Calculated properties

| Compound | Case | Method | Remark | C_Q (e²qQ/h) of ¹⁷O [MHz] |
|---|---|---|---|---|
| InGaZnO4 (amorphous, low density, 4.75 g/cm³) | O atom (bonded to 2 In and 2 Zn at 1.99 to 2.24 Å), pristine structure from quench run 7 | HSE06 on r²SCAN geometries | such values missed their lab check; a learned potential made the glass; the sign means little, as η is near 1 | -1.60 |